Simulation summary

[r2SCAN+rVV10] AbBcBbA BcCaCcB to AbBcBbA CaAbAaC sliding transition of a parallel MoSi2N4 bilayer, P⊥ = 1 GPa, sites bottom → top, anions uppercase (remark: not checked against measurements): a (constrained to the monolayer lattice constant aML) = 2.891 Å, change in the vacuum-to-vacuum electric potential difference, top minus bottom = -318.7 mV, reversible 2D polarisation P⊥ (half the absolute change in perpendicular dipole moment per unit area) = 1.411 pC/m, barrier to relative in-plane translation of the layers = 16.02 meV per unit cell, sliding barrier per area ΔE/A = 2.214 meV Å⁻², maximum interfacial shear stress between the sliding layers = 665 MPa